We ran rev-vdW-DF2 on the reaction TiCl4* → TiCl3* + Cl* on Al-terminated γ-TiAl(110) precovered with 8.8 Cl per nm² (periodic surface cell of 1.37 square nanometres) (remark: this method missed its lab check on clean surfaces' barriers; the surface itself rearranges; the layer has a lower arrangement that the search missed; the layer rearranges into a higher form than its reference, and a lower one may exist; the search may have missed a lower arrangement of the layer; may include a further rebuilding of the surface; the layer is metastable; only an estimate, as no saddle converged) and found that its activation barrier from the adsorbed reactant is 2.49 eV.

We ran rev-vdW-DF2 on adsorbed AlI3 → adsorbed AlI2 + adsorbed I on η2-CuAl(001) with Al/Cu termination, lattice axes labelled so that b < c < a (remark: this method missed its lab check) and found that its activation barrier from the adsorbed reactant is 0.15 eV and its energy of the transition state relative to the gas-phase reactant is -2.36 eV.

We ran rev-vdW-DF2 on the reaction SiH3N(CH3)2* → N(CH3)2* + SiH3* on Co/Si-terminated CoSi(100) precovered with 3.4 CH2CHCH2 per nm² (1.17 nm² cell) (remark: this method missed its lab check on clean surfaces' barriers; an adsorbed state may be short-lived; it may split as it lands; the layer rearranges into a higher form than its reference, and a lower one may exist; only an estimate, as no saddle converged) and found that its activation barrier from the adsorbed reactant is 1.47 eV.

We ran RPBE//rev-vdW-DF2 on the reaction Mo(CH2CHCH2)Cp(CO)2* → MoCp(CO)2* + CH2CHCH2* on Mo(321) precovered with 10.8 NH per nm² (periodic surface cell of 1.67 square nanometres) (remark: an adsorbed state may be short-lived; it may split as it lands; only an estimate, as no saddle converged; the reactant is unbound in this method, so this means little) and found that its activation barrier from the adsorbed reactant is 2.27 eV.

When the reaction Ru(C2H5)Cp(CO)2* → RuCp(CO)2* + C2H5* on Ru(0001) precovered with 7.5 NH per nm² (periodic surface cell of 1.59 square nanometres) is calculated with optB88-vdW//rev-vdW-DF2 (remark: the same calculation in rev-vdW-DF2 missed its lab check on clean surfaces' barriers; the layer has a lower arrangement that the search missed), the activation barrier from the adsorbed reactant is 1.10 eV.

When the reaction (Cp)* → CHCHCHCHCH* on Al-terminated Ni2Al3(10-11) is calculated with optB88-vdW//rev-vdW-DF2 (remark: the same calculation in rev-vdW-DF2 missed its lab check), the activation barrier from the adsorbed reactant is 1.63 eV.

We ran rev-vdW-DF2 on SiF2I2_ads → SiF2I_ads + I_ads on silicon-terminated Mo5Si3(110) (remark: this method missed its lab check) and found that its activation barrier from the adsorbed reactant is 0.14 eV and its energy of the transition state relative to the gas-phase reactant is -0.45 eV.

We ran rev-vdW-DF2 on the reaction HfCp(NH)Cl* → Hf(NH)Cl* + (Cp)* on Hf/N-terminated HfN(100) (remark: this method missed its lab check; the barrier may be too low, as DFT didn't follow the whole path; a much lower path may exist; DFT didn't follow the whole path) and found that its activation barrier from the adsorbed reactant is 1.47 eV.